Task: estimate the HISS+SOC result for monoclinic Sc2Nb2Fe2SiGe3 in Cm (remark: doubtful: it includes the strain energy of another functional's geometry).
Answer: mixing enthalpy with respect to C2/m ScNbFeSi2 and C2/m ScNbFeGe2 -28.42 meV/atom